First-principles data

- a-SiO2 with an OH site density of 4.1 sites/nm², pentakis(dimethylamido)tantalum adsorbed on a full inhibitor layer of (dimethylamino)trimethylsilane (bound by SiMe3(NMe2) + H* → SiC3H9* + C2H7N; 2.8 per nm²), less one molecule per cell,, lateral cell area: 1.45 nm²: optB88-vdW//r2SCAN+rVV10 (remark: not checked against measurements; one patch of a glass that a learned potential made; the slab has a lower form) molecular E_ads, negative for exothermic adsorption -1.00 eV